Computed values

1. amorphous-phase In2O3, O atom (bonded to 3 In; 2.81 Å from the defect) at interstitial H (charge -1; as H on metal; nearest metals In at 1.9 Å, In at 2.0 Å, In at 2.8 Å, In at 2.8 Å and In at 3.3 Å): LAK on r2SCAN geometries (remark: such values missed their lab check; a learned potential made the glass; usually not the lowest form at this charge) ¹⁷O C_Q 3.34 MHz
2. rutile MgF2 (space group P42/mnm), Sb on Mg's site: HSE distance between Sb and its nearest neighbor F in the -3 charge state 2.15 Å, distance of the Sb atom from the lattice site, charge -3 1.12 Å
3. Ti3B4 (space group Immm), J ⟂ [100] within the (010) surface plane, single crystal, Fuchs-Sondheimer-type diffuse surfaces with p = 0: r2SCAN + a Boltzmann size-effect model (remark: not checked against measurements; its bulk resistivity comes from a calculation that missed its lab check) 295 K resistivity of a square nanowire, 5 nm × 5 nm cross-section 66.2 μΩ-cm, 295 K resistivity of a square nanowire, 10 nm × 10 nm cross-section 43.0 μΩ-cm, 295 K resistivity of a square nanowire, 20 nm × 20 nm cross-section 30.9 μΩ-cm
4. β-silicon nitride, Bi substituting for Si, total magnetic moment 0 μB for q = -1 and 1 μB for q = -2: DD-r2SCAN (remark: it has rearranged away from the named sites; such values missed their lab check) relaxation energy in charge state -1, from the equilibrium geometry of charge state -2 1.09 eV, Huang-Rhys parameter for charge state -1, from the relaxed geometry of charge state -2 31, effective phonon energy ħΩ in charge state -1, along the -1/-2 configuration coordinate 30 meV, relaxation energy in charge state -2, from the equilibrium geometry of charge state -1 1.07 eV, Huang-Rhys parameter for charge state -2, from the relaxed geometry of charge state -1 35, effective phonon energy ħΩ in charge state -2, along the -1/-2 configuration coordinate 26 meV
5. monoclinic (P21/c) Hf0.5Zr0.5O2 with Zn on 9.38% of the cation sites and compensating vacancies on 4.69% of the O sites, stress-free, one quasi-random Zr15Hf14Zn3O61 cell: r²SCAN (remark: not checked against measurements) minimum pseudocubic lattice parameter 5.153 Å, intermediate axis length of the pseudocubic unit cell 5.164 Å, longest pseudocubic axis 5.315 Å
6. indium antimonide-I, Mo substituting for In, atoms exchanged with reservoirs of the pure elements: HSE (remark: an unsure finite-size correction; a hybrid suits this metal reservoir poorly; not checked against measurements) formation energy (E_F = E_g/2) 2.70 eV, preferred defect charge q with the electron chemical potential at mid-gap 1 e, E_f(q = +1, E_F = E_VBM) 2.52 eV, E_f(q = 0, E_F = E_VBM) 2.85 eV
7. H transfer from adsorbed CHNH2 to the Mo/Si-terminated tetragonal MoSi2(110) surface to give CHNH* and H*: RPBE//rev-vdW-DF2 barrier height from the adsorbed reactant to the transition state 1.11 eV
8. adsorbate-free W(100), one impact of a neutral 25 eV He atom, incidence ⊥ surface, two top-layer W atoms 1.29 and 1.64 Å off the incident axis, slab T = 0 K, depth from the top host atom (+ below, − above): r2SCAN molecular dynamics (remark: one trajectory, not a mean) potential energy change at 12.5 fs 10.51 eV, potential energy change at 15.2 fs 13.10 eV, potential energy change at 27.4 fs 9.73 eV, potential energy change at 37.4 fs 18.21 eV, potential energy change at 38.9 fs 10.81 eV, potential energy change at 50 fs 13.37 eV
9. a-InGaZnO (In:Ga:Zn = 4:2:3), Zn atom (bonded to 4 O; 1.82 Å from the defect) at an O vacancy (charge 0; the missing O was bonded to 3 In and 1 Zn; nearest metals In at 1.8 Å, Zn at 1.8 Å, In at 2.5 Å, In at 3.1 Å and Zn at 3.6 Å): LAK on r2SCAN geometries (remark: such values missed their lab check; a learned potential made the glass) ⁶⁷Zn NQCC (C_Q) 15.8 MHz
10. ferroelectric t-BaTiO3(001) (P4mm) between (001)-oriented rhodium plates with no voltage across them, 17 cation planes thick, ending in BaO, fcc Rh strained to fit the film, abrupt single-domain model: r2SCAN+rVV10 (remark: not checked against measurements) film-center-to-bulk ratio of out-of-plane polarization 109 %
11. reaction CH2OH* → CH2* + OH* on Al-terminated γ-TiAl(110): rev-vdW-DF2 (remark: this method missed its lab check) barrier height from the adsorbed reactant to the transition state 0.43 eV
12. isolated Sb atom on substrate-free 1H-TaS2 single layer with a through-thickness S divacancy, one S atom missing from each face at the same lateral site, transition-state structure for through-plane migration across the sheet: rev-vdW-DF2 magnitude of z relative to the sheet midplane 0.00 Å, Bader charge of Sb -0.48 e, Hirshfeld magnetic moment of Sb 0.00 Bohr magnetons, net spin moment 0 Bohr magnetons, nearest-neighbour Sb–Ta distance 2.54 Å, distortion energy of the sheet 1.59 eV